r2SCAN predicts that a Na atom occupying a Ga lattice site in gallium nitride GaN (charge -2, C3v symmetry, local vibrational mode: the 2nd highest of 7, mostly of atoms other than the defect's Na) (remark: may lie within the host's longitudinal optical band) has a share of the mode's kinetic energy (on an N 2.19 Å from the defect's Na, the highest in share of 3 such) of 0.31, a share of the mode's kinetic energy (on an N 2.19 Å from the defect's Na, the 2nd highest in share of 3 such) of 0.23 and a share of the mode's kinetic energy (on an N 2.19 Å from the defect's Na, the 3rd highest in share of 3 such) of 0.22.
r2SCAN gives a N atom occupying an O lattice site paired with an Y atom occupying a Hf lattice site in polar orthorhombic HfO2 in Pca2_1 (charge 0, at a 3-fold site of O, C1 symmetry, local vibrational mode: the only one) (remark: may lie within the host's longitudinal optical band) a share of the mode's kinetic energy (on the defect's N) of 0.58 and a share of the mode's kinetic energy (on an O 1.55 Å from the defect's N) of 0.25.
r2SCAN predicts that an O atom occupying an As lattice site in aluminum arsenide AlAs (charge -1, Cs symmetry, local vibrational mode: the highest of 8) has a share of the mode's kinetic energy (on the defect's O) of 0.75, a share of the mode's kinetic energy (on an Al 1.85 Å from the defect's O, the higher in share of 2 such) of 0.12, a share of the mode's kinetic energy (on an Al 1.85 Å from the defect's O, the lower in share of 2 such) of 0.12 and an angle of the motion from a ⟨110⟩ direction (for the defect's O) of 0 degrees.
r2SCAN gives Li on Ga's site next to N on O's site in beta-Ga2O3 in C2/m (charge +2, at a 3-fold site of O and a 4-fold site of Ga, C1 symmetry, local vibrational mode: the 3rd highest of 3) (remark: may lie within the host's longitudinal optical band) a share of the mode's kinetic energy (on an O 1.74 Å from the defect's Li) of 0.69 and a share of the mode's kinetic energy (on the defect's Li) of 0.11.